{"compound": "tetragonal Sn3PdSr", "space_group": "I4mm", "method": "r2SCAN meta-GGA", "formation energy [eV/atom]": -0.59}
{"compound": "tetragonal Ru4V3Si", "space_group": "P4/mmm", "system": "(100)-oriented surface", "method": "r2SCAN meta-GGA", "surface energy [J/m2]": 2.54}
{"compound": "LiPtAl2", "space_group": "Fm-3m", "method": "DFT (PBEsol)", "density [g/cm³]": 7.73, "energy above competing phases [meV/atom]": -17, "states at Fermi level [per eV per atom]": 0.24}
{"compound": "orthorhombic Tl4SeI2", "space_group": "Pbam", "system": "(001)-oriented surface", "method": "r²SCAN+rVV10", "surface energy [J/m2]": 0.26}